Calculated properties

Formula; System; Functional; Remark; Result
clean Ru(0001) surface; "reaction Ru(tmm)(CO)3 → C7H5O3Ru* + H* (by C-H scission; Ru(tmm)(CO)3 = tricarbonyl(trimethylenemethane)ruthenium) at a full inhibitor layer of acetone (bound by acetone → C3H5O* + ½ H2; 4.4 per nm²), in-plane cell area 1.57 nm²"; r²SCAN+rVV10; "an unconfirmed saddle; the inhibitors move aside, over an unknown barrier"; "C–H distance of the forming or breaking bond in the activated complex 1.49 Å; H–Ru distance of the forming or breaking bond in the activated complex 1.65 Å; C–Ru distance of the forming or breaking bond in the activated complex 2.11 Å"
bare W(110); "reaction Hf(NMe2)4 → C8H23HfN4* + H* (by C-H scission; Hf(NMe2)4 = tetrakis(dimethylamido)hafnium) at a full inhibitor layer of (dimethylamino)dimethyl(octyl)silane (bound by SiMe2(nOct)(NMe2) → SiC11H26N* + CH3*; 1.3 per nm²), 1.48 nm² cell"; r²SCAN+rVV10; -; "C–H distance of the forming or breaking bond in the activated complex 1.87 Å; H–W distance of the forming or breaking bond in the activated complex 2.13 Å; C–W distance of the forming or breaking bond in the activated complex 3.97 Å"